Simulation summary

| formula | space group | method | birefringence | refractive index |
|---|---|---|---|---|
| wurtzite-derived CdGeN2 | - | r2SCANh, of the electrons alone, at long wavelengths | 0.037 | 2.383 |
| ZnAl3GeN5 | P2221 | r2SCAN, of the electrons alone, at long wavelengths | 0.004 | 2.182 |